* tetragonal barium titanate [#99], sulfur dopant on an oxygen site, site 1b at 0.5 0.5 0.04: r2SCAN with HSE06 band edges (remark: By its imaginary polar vibration the perfect crystal would distort at 0 K, and these numbers are for the undistorted form) ε(2+/3+) − Ev 0.70 eV, Ec − ε(2+/3+) 2.61 eV
* Cu2BeSiTe4 [#121], phosphorus dopant on a silicon site: HSE06 ε(0/+) − Ev 0.09 eV, donor ionization energy (0/+) 0.72 eV, acceptor ionization energy (-/0) 0.47 eV, Ec − ε(-/0) 0.35 eV
* DyPtSb [F-43m], interstitial H: HSE06 (remark: 4f levels left out) ε(-/+) − Ev 0.17 eV, Ec − ε(-/+) 0.60 eV
* LaNbO4 [I41/a], Ti on Nb's site: r2SCAN with HSE06 band edges (remark: further charges may be stable) ε(-/+) − Ev 1.17 eV, Ec − ε(-/+) 4.60 eV
* Cu2BeSnS4 [I-42m], Sb on Sn's site: HSE06 ε(0/+) − Ev 0.34 eV, donor ionization energy (0/+) 0.81 eV, acceptor ionization energy (-/0) 0.74 eV, Ec − ε(-/0) 0.41 eV
* PtN2 [Pa-3], N vacancy: DD-RSH-CAM ε(0/+) − Ev 0.54 eV, donor ionization energy (0/+) 1.52 eV, acceptor ionization energy (-/0) 1.11 eV, Ec − ε(-/0) 0.95 eV
* tetragonal scheelite bismuth vanadate, vanadium-on-bismuth antisite defect: r2SCAN with HSE06 band edges ε(+/2+) − Ev 1.12 eV, Ec − ε(+/2+) 2.17 eV, ε(0/+) − Ev 1.69 eV, donor ionization energy (0/+) 1.60 eV, acceptor ionization energy (-/0) 2.39 eV, Ec − ε(-/0) 0.90 eV
* wurtzite InP [P63mc], In on P's site: HSE06 ε(+/2+) − Ev 0.23 eV
* rhombohedral lanthanum aluminate [#167], vacant aluminum site complexed with a nitrogen dopant on an oxygen site: HSE06 (remark: N_O–v_Al(+5) may not be converged; the host may rearrange around N_O–v_Al(+4)) ε(4+/5+) − Ev 0.59 eV, Ec − ε(4+/5+) 4.87 eV
* ZB gallium arsenide, interstitial tantalum atom: HSE06 ε(+/2+) − Ev 0.89 eV, Ec − ε(+/2+) 0.46 eV, ε(0/+) − Ev 1.27 eV, donor ionization energy (0/+) 0.08 eV
* TeSe [#1], chlorine dopant on a selenium site, site 1a at 0.5 0.23 0.68: HSE06 (remark: further charges may be stable) ε(0/+) − Ev 0.67 eV, donor ionization energy (0/+) 0.35 eV, acceptor ionization energy (-/0) 0.75 eV, Ec − ε(-/0) 0.27 eV
* C17H10AgF5N4O2 [#2], sulfur dopant on a fluorine site, site 2i at 0.39 0.67 0.2: r2SCAN+rVV10 with HSE06 band edges ε(0/+) − Ev 0.32 eV
* Ag2GeTeS2 [#44], sulfur-on-germanium antisite defect: HSE06 acceptor ionization energy (-/0) 0.70 eV, Ec − ε(-/0) 0.29 eV
* anatase TiO2 [I41/amd], Cl on O's site: HSE06 (remark: further charges may be stable) ε(0/+) − Ev 3.67 eV
* BaSi6ON8 [#44], manganese dopant on a silicon site, site 8e at 0.2 0.34 0.97: r2SCAN with HSE06 band edges ε(0/+) − Ev 1.73 eV, donor ionization energy (0/+) 3.89 eV
* La4Al2O9 [#14], cobalt dopant on an aluminum site, site 4e at 0.15 0.19 0.62: r2SCAN with HSE06 band edges ε(+/2+) − Ev 0.60 eV
* Mg2B24C [P-4n2], C vacancy: r2SCAN with HSE06 band edges ε(3-/2-) − Ev 2.73 eV, Ec − ε(3-/2-) 0.67 eV
* Sr3SnAs4 [Pnma], Ge on As's site, site 8d at 0.13 0.53 0.96: HSE06 ε(0/+) − Ev 0.05 eV, donor ionization energy (0/+) 1.10 eV, acceptor ionization energy (-/0) 0.28 eV, Ec − ε(-/0) 0.87 eV
* YSc5N6 [#12], vacant yttrium site: HSE06 ε(3-/3+) − Ev 0.32 eV, Ec − ε(3-/3+) 0.64 eV
* AgScSe2 [#164], interstitial hydrogen atom: HSE06 ε(-/+) − Ev 0.79 eV, Ec − ε(-/+) 0.73 eV
* stannite Cu2HgGeS4 [#121], chromium dopant on a copper site: HSE06 ε(0/+) − Ev 0.86 eV, donor ionization energy (0/+) 0.22 eV
* Sr3CaHf4O12 [#6], vacant hafnium site, site 2c at 0.49 0.25 0.97: r2SCAN with HSE06 band edges ε(0/+) − Ev 1.44 eV, donor ionization energy (0/+) 4.46 eV
* amorphous Al28.57Mg14.29O57.14, chromium dopant on a magnesium site, mean over sites: HSE06 (remark: this method failed its lab check; a learned potential made the glass; often metastable) ε(2+/3+) − Ev 0.10 eV, Ec − ε(2+/3+) 5.07 eV, acceptor ionization energy (-/0) 5.24 eV, Ec − ε(-/0) -0.07 eV
* MgZnSn2As4 [#82], oxygen dopant on an arsenic site: HSE06 (remark: further charges may be stable) ε(-/+) − Ev 0.69 eV, Ec − ε(-/+) 0.29 eV
* Ba2AlNbO6 (barium aluminum niobate) [#225], manganese dopant on a niobium site: r2SCAN with HSE06 band edges ε(2-/-) − Ev 3.00 eV, Ec − ε(2-/-) 1.49 eV
* Ba4Bi2O [#107], gadolinium dopant on a barium site, site 4b at 0 0.5 0.16: r2SCAN+rVV10 with HSE06 band edges (remark: further charges may be stable; 4f levels left out) ε(0/+) − Ev 1.06 eV, donor ionization energy (0/+) 0.01 eV
* Lu6WO12 [#148], tungsten-on-lutetium antisite defect: r2SCAN with HSE06 band edges (remark: further charges may be stable) ε(2+/3+) − Ev 3.07 eV, Ec − ε(2+/3+) 1.24 eV, ε(+/2+) − Ev 3.37 eV, Ec − ε(+/2+) 0.95 eV
* SbO(AsO4) [#19], tungsten dopant on an antimony site: r2SCAN with HSE06 band edges (remark: further charges may be stable) ε(0/+) − Ev 3.06 eV, donor ionization energy (0/+) 0.91 eV
* CaAl2O(BO3)2 [#167], vacant oxygen site, site 6a at 0 0 0.25: HSE06 (remark: further charges may be stable) ε(0/2+) − Ev 2.90 eV, Ec − ε(0/2+) 3.69 eV
* Li3BN2 [P21/c], Co on Li's site, site 4e at 0.24 0.21 0.31: r2SCAN with HSE06 band edges ε(+/2+) − Ev 0.35 eV
* SrCaMgSbAs [#36], vacant arsenic site: DD-RSH-CAM ε(+/2+) − Ev 0.24 eV, Ec − ε(+/2+) 1.46 eV, ε(0/+) − Ev 1.36 eV, donor ionization energy (0/+) 0.34 eV
* CaAlO(BO3) [#37], lithium dopant on a calcium site: DD-RSH-CAM (remark: further charges may be stable) ε(0/+) − Ev 2.66 eV, donor ionization energy (0/+) 6.58 eV